Calculated properties

r2SCAN+rVV10 gives Au1 Sb1 Te1 (C2/c) a bulk modulus B of 38 GPa.
r2SCAN+rVV10 gives Hf2 O6 Ti1 (P4₂/mnm) a bulk modulus B of 234 GPa.
r2SCAN+rVV10 predicts that K5CuSb2 (R-3m) has a bulk modulus B of 18 GPa.
r2SCAN+rVV10 gives In36 Ir1 Se17 Te18 (P3m1) a bulk modulus B of 31 GPa.
r2SCAN+rVV10 predicts that B1 Ru1 Sr1 (P4/nmm) has a bulk modulus B of 44 GPa.
r2SCAN+rVV10 gives Bi2 Sb6 Sn3 (R-3m) a bulk modulus B of 40 GPa.
r2SCAN+rVV10 predicts that Ag5 Sb1 (Cmmm) has a bulk modulus B of 99 GPa.
r²SCAN predicts that Ni3 P2 Y1 (Pmmn) has a bulk modulus B of 170 GPa.
r²SCAN gives Be1 Ge2 Hg1 P4 (I-4) a bulk modulus B of 83 GPa.
r²SCAN predicts that B4 Os5 Sc2 (Pbam) has a bulk modulus B of 295 GPa.
r2SCAN+rVV10 predicts that Ge2 O7 Y2 (P2₁/m) has a bulk modulus B of 105 GPa.
r²SCAN gives C1 N2 Ti4 (Cmcm) a bulk modulus B of 250 GPa.
r2SCAN+rVV10 gives S3 Tl3 Y1 (P2₁/m) a bulk modulus B of 24 GPa.
r²SCAN predicts that Fe2 N1 Nb4 (Fd-3m) has a bulk modulus B of 211 GPa.
r²SCAN predicts that YZn3Ga (I4mm) has a bulk modulus B of 87 GPa.
r2SCAN+rVV10 predicts that H1 Hf1 S1 (R-3m) has a bulk modulus B of 54 GPa.
r²SCAN gives Ag2 Pd1 (C2/m) a bulk modulus B of 127 GPa.
r²SCAN predicts that Hg2 S3 Zn1 (Cmc2₁) has a bulk modulus B of 64 GPa.
r²SCAN gives Fe15 P64 Re1 (C2) a bulk modulus B of 146 GPa.
r²SCAN predicts that Ge1 Tb5 Te5 (C2/m) has a bulk modulus B of 53 GPa.
r²SCAN gives L12 CoNi₃ (Pm-3m) a bulk modulus B of 213 GPa.
r²SCAN gives Al8 La3 Sc1 (R3m) a bulk modulus B of 74 GPa.
r²SCAN gives Ba5MgIr4O18 (P1) a bulk modulus B of 35 GPa.
r2SCAN+rVV10 gives As1 Hf2 Si1 Te2 (P-4m2) a bulk modulus B of 51 GPa.
r²SCAN gives Ag1 N2 Ti4 (Cmcm) a bulk modulus B of 192 GPa.
r2SCAN+U gives Cu7 O48 V1 Y24 (P1) a bulk modulus B of 149 GPa.
r2SCAN+rVV10 predicts that Ag4 Te4 Tl5 (C2/m) has a bulk modulus B of 28 GPa.
r²SCAN gives Hf2 Te3 (R-3) a bulk modulus B of 58 GPa.
r2SCAN+rVV10 predicts that Bi1 In2 Te3 (P-3m1) has a bulk modulus B of 43 GPa.
r²SCAN predicts that Ac1 Pt3 (Pm-3m) has a bulk modulus B of 140 GPa.
r²SCAN gives Ga6 Nd1 Ni4 (P-6m2) a bulk modulus B of 129 GPa.
When In2O3 (R-3c) is measured, the bulk modulus is 215.1 GPa (hexagonal). r2SCAN+rVV10 predicts that rh-In₂O₃ has a bulk modulus B of 181 GPa.